First-principles data

compound	space group	theory	result
hexagonal Ho$_{8}$Ga$_{15}$Sb (10-11)	P-6m2	r²SCAN	surface energy per unit area 1.01 J/m^2
HgVO3	P1	r2SCAN+rVV10	formation enthalpy -1.87 eV atom⁻¹